Computed values

[r²SCAN] ZrTi2Se4 (space group #12): computed band gap Eg = 0.00 eV
[r²SCAN] Hf4FeCuP2 (space group #6): total magnetic moment per atom = 0.00 Bohr magnetons per atom